DFT results

r2SCAN run on Ti6CuAgN2 (Pmmn), element: Cu finished: electric field gradient Vzz at the Cu site = 4.22 10²¹ V/m², Cu quadrupolar asymmetry parameter ηQ = 0.74, quadrupolar coupling constant CQ of copper-63 = 22.47 MHz, ⁶³Cu NQR frequency = 12.23 MHz